r2SCAN run on Y2Ru3PtSi4 (P-4m2) finished: real part of the dielectric function at 633 nm = 4.8, Im(ε) at 633 nm = 15
r2SCAN run on Ca2Al2Hf2O9 (calcium aluminum hafnium oxide) (Pbcn, #60) finished: electron DOS mass m_de = 4.3 mₑ, conduction band effective density of states N_c at 300 K = 2.2e+20 per cm³, energy separation to the next conduction band = 0.00 eV, effective mass (holes) = 4.6 mₑ, valence-band density-of-states effective mass = 4.2 mₑ, VB effective density of states at 300 K = 2.1e+20 per cm³